formula  case  functional  result
SiBr₂(OH)₂ + H₂O → SiBr(OH)₃ + HBr (gas-phase protonolysis)  -  ωB97X-D3(BJ)  Si–Br interatomic distance for the bond that reacts in the first reactant 2.20 Å; Mayer bond order of the first reactant's reacting silicon–bromine bond 1.17; Si Hirshfeld charge (first reactant) 0.43 e; internuclear distance of the reacting H–O bond in the second reactant 0.96 Å; Mayer bond order in reactant 2 of the H–O bond involved in the reaction 1.00
pre-reactive complex for gas-phase ligand exchange between WBr₅ and SiH(CH₃)₃ to form WHBr₄ and SiBr(CH₃)₃  doublet  ωB97X-D3(BJ)  silicon–bromine distance for the bond that the reaction forms 3.64 Å; Si-Br Mayer bond order (bond formed by the reaction) 0.00
the reactant complex of the gas-phase ligand exchange ScBr3 + SiH2I2 → ScBr2I + SiH2BrI  singlet  ωB97X-D3(BJ)  silicon–bromine distance for the bond that the reaction forms 3.52 Å; Si-Br Mayer bond order (bond formed by the reaction) 0.06